DFT results

According to hybrid DFT (HSE06), the complex formed by an aluminum-site vacancy and yttrium on the aluminum site (VAl–YAl) in wurtzite aluminium nitride [P6$_3$mc] (charge 0, spin 3/2, about Cs symmetry, nucleus: Al with 4 N at 1.87 to 1.89 Å, 1.89 Å from the atom with the most spin, mean of 2 alike) (remark: the isotropic part lacks core polarization) has a principal ²⁷Al hyperfine value (smallest in size) of -7.46 MHz, a principal ²⁷Al hyperfine value (middle in size) of -8.57 MHz and a principal ²⁷Al hyperfine value (largest in size) of -8.82 MHz.